crystal	case	functional	remark	incorporation energy (negative if favourable) [eV]
clean (101̄0) surface of AlN	reaction Sc (adatom) + Al (top layer) → Sc (top layer) + Al (adatom) (incorporation of an adatom), 1.23 nm² cell	r2SCAN+rVV10	not checked against measurements	-0.46
clean Si(001)-2×1, with its top layer of Ge	reaction S (adatom) + Ge (top layer) → S (top layer) + Ge (adatom) (incorporation of an adatom), 2.36 nm² cell	rev-vdW-DF2//r2SCAN+rVV10	not checked against measurements	-0.65
clean strained-Si (001) surface (2×1, −1.5% in-plane strain)	reaction Pb (adatom) + Si (top layer) → Pb (top layer) + Si (adatom) (incorporation of an adatom), 2.29 nm² cell	rev-vdW-DF2//r2SCAN+rVV10	not checked against measurements	0.38
clean Si(001)-2×1, with its top layer of Sb	reaction Te (adatom) + Sb (top layer) → Te (top layer) + Sb (adatom) (incorporation of an adatom), 2.36 nm² cell	rev-vdW-DF2//r2SCAN+rVV10	not checked against measurements	0.65